DFT results

* CdHgZn₂Te₄ [P3m1]: PBEsol (remark: doubtful) c-axis component of the lattice thermal conductivity tensor at room temperature 1.321 W m-1 K-1
* BaBiO₂I [I4mm]: PBEsol static dielectric constant κ 23.8
* gamma-TiAl [P4/mmm], uniaxial strain ε = -1% along [001]: r2SCAN mean density of states in a window of roughly ±0.2 eV centred on EF 0.803 states/eV per atom, average electron speed at the Fermi level 4.058 10⁵ m/s, strain energy 0.590 meV atom⁻¹, axial stress under uniaxial loading (tensile positive) -1.343 GPa
* InPO4 [I41/amd]: r2SCAN+rVV10 electron band mass 0.36 m_e
* BaMgCu [P4/nmm]: PBEsol mean atomic volume 28.2 Å^3/atom
* NiCuGa [Amm2]: SevenNet-l3i5 (machine-learned potential) (remark: without LO-TO splitting) highest optical phonon frequency at Γ 318 1/cm
* Ca₂Mn₃As₂O₂ [I4̄m2]: PBEsol+DMFT maximum dynamically screened moment of a d shell in the paramagnetic state 4.476 μB, largest instantaneous d-shell magnetic moment 4.534 μB
* α-VIr [Cmmm]: SG4 lowest zone-center optical phonon frequency (negative if imaginary) 123.7 1/cm
* CuAlI₄ [I4̄]: HSE06 crystal density 4.107 g cm⁻³, average nearest-neighbor distance 2.571 Å, mean Al–neighbor distance (4 nearest neighbors) 2.556 Å
* Mn₅W [C2/m]: PBEsol lattice parameter a 8.711 Å, c-axis length 5.508 Å, crystal density 11.00 g cm⁻³, average nearest-neighbor distance 2.423 Å, ∠(a, c) of the conventional cell 107.9 °
* Ag3As11 [Cm], +1% biaxial strain in the (001) plane: MACE-MPA-0 (machine-learned potential) lowest zone-center optical phonon frequency (negative if imaginary) 41.07 1/cm
* tetragonal LiInO₂: SevenNet-l3i5 (machine-learned potential) mean atomic volume 11.4 Å^3/atom
* Ti₂Pt₂PbSi [P4̄m2]: PBEsol θD from elastic constants 296.7 K
* Cu₂Ge₄Sb₅As [Cm]: PET-OMat-S (machine-learned potential) B0 48 GPa
* BaBi₂Al₂O₇ [R32], +1.5% biaxial strain parallel to (0001): MACE-MPA-0 (machine-learned potential) strain energy 3.297 meV atom⁻¹, mean in-plane stress σ∥ (positive = tensile) 1.875 GPa
* MoNi3 [Pmmn]: SevenNet-0 (machine-learned potential) enthalpy of formation -0.16 eV per atom
* CaHfTiPt₂ [I4̄m2]: r2SCAN 300 K lattice-scattering resistivity in the basal plane 27.77 uOhm cm, phonon-limited resistivity along the c axis at room temperature 19.56 uOhm cm, λep 0.196, conduction-electron mean free path at room temperature 12.08 nm
* GaAlSb₂S₆ [R3m]: DD-r2SCANH computed minimum vertical band gap 1.482 eV
* Ti₄RhCu [P4/mmm]: HISS mean density of states in a window of roughly ±0.2 eV centred on EF 0.364 states/eV per atom
* Y6InAgZn4 [I4/mmm]: r2SCAN (remark: without LO-TO splitting) highest optical phonon frequency at Γ 176 1/cm
* Mg₃Cu₃S₄Te₂ [P3m1], under 1 GPa pressure: r2SCAN ΔV/V0 -1.708 %
* Mg₃Rh₂Cu [P4/mmm]: PET-OMAD-S (machine-learned potential) lowest zone-center optical phonon frequency (negative if imaginary) 104.0 1/cm
* Ni₃AuIn₈ [Pm3̄m]: PBEsol computed energy gap 0.00 eV
* Pb₂Sn₂SeTe₃ [R3m], -1% biaxial strain parallel to (0001): rev-vdW-DF2 strain energy 1.351 meV atom⁻¹, mean in-plane stress σ∥ (positive = tensile) -0.670 GPa